* Ge2Bi2S5 [P-3m1]: LDA (VWN) harmonic mean of the directional hole effective masses 0.364 m_0
* Al₂AsSb [No. 43]: r2SCAN meta-GGA harmonic mean of the directional hole effective masses 0.271 m_0
* TaO2I [Cmcm]: TASK harmonic mean of the directional hole effective masses 0.873 m_0
* Br₆Mn₂Pb [No. 12], nanosheet, 1L: r2SCAN+D3(BJ) (remark: doubtful) harmonic mean of the directional hole effective masses 0.894 m_0
* Lu3InO6 [R-3]: GGA-PBEsol (remark: doubtful) harmonic mean of the directional hole effective masses 2.665 m_0
* K2NaNbO4 [I-4]: r2SCAN meta-GGA (remark: doubtful) harmonic mean of the directional hole effective masses 4.415 m_0
* Rb₂SbScTe₄ [No. 10]: mBEEF (remark: doubtful) harmonic mean of the directional hole effective masses 0.354 m_0
* O₅SeU [No. 11]: r2SCAN+D3(BJ)-ATM harmonic mean of the directional hole effective masses 2.395 m_0
* HgS₄SeZn₄ [No. 44]: r2SCAN meta-GGA harmonic mean of the directional hole effective masses 0.372 m_0
* HfMg₃N₆Ti₂ [No. 12]: GGA-PBEsol harmonic mean of the directional hole effective masses 0.413 m_0, Voigt–Reuss–Hill shear modulus 153.2 GPa, Hill Young's modulus EH 367.7 GPa, Hill-averaged Poisson ratio 0.201, polycrystalline P-wave velocity 8.347 km s⁻¹
* BrCs₄F₃ [No. 47]: rMS-RPBEl (remark: doubtful) harmonic mean of the directional hole effective masses 2.148 m_0
* Mg₂Pb₃S₃Se₂ [No. 166]: rSCAN harmonic mean of the directional hole effective masses 0.266 m_0